Computed values

AgS<sub>2</sub>Y<sub>4</sub> [Cmcm, #63], (023) surface by r2SCAN → work function 3.18 eV
AgHf<sub>2</sub> [I4/mcm, #140], (321) surface by r²SCAN+rVV10 → work function 3.90 eV
MoRh<sub>6</sub>Sn [P4/mmm, #123], (113) surface by r2SCAN → work function 4.67 eV
BiPtSb [P2<sub>1</sub>3, #198], (201) surface by PBEsol → work function 4.42 eV
Zr2Ag3 [P4/nmm], (105) surface by r²SCAN+rVV10 → work function 4.08 eV
Al<sub>3</sub>CoLu<sub>2</sub> [P6<sub>3</sub>/mmc, #194], (11-22) surface by r2SCAN → work function 3.81 eV
Zr6FeTe2 [P-62m], (10-10) surface by r2SCAN → work function 3.50 eV
Al<sub>3</sub>Mn<sub>4</sub>Ti<sub>2</sub> [I4/mmm, #139], (001) surface by r2SCAN → work function 3.67 eV
SmNbN2 [Pnma], (014) surface by r2SCAN → work function 3.29 eV
B1 lanthanum antimonide, (100) surface by r2SCAN → work function 3.88 eV
NdMg2Ga4 [Immm], (001) surface by r2SCAN → work function 3.82 eV
MoTa<sub>6</sub> [C2/m, #12], (31-1) surface by r²SCAN+rVV10 → work function 4.91 eV
GeTh [Pnma, #62], (210) surface by r2SCAN → work function 3.50 eV
AlLa<sub>2</sub>Zn<sub>5</sub> [Cmcm, #63], (150) surface by r²SCAN+rVV10 → work function 3.60 eV
InPd<sub>5</sub>Se<sub>2</sub> [I4/mmm, #139], (001) surface by r²SCAN+rVV10 → work function 5.15 eV
Fe<sub>5</sub>Ge [P-3m1, #164], (11-20) surface by r2SCAN → work function 4.70 eV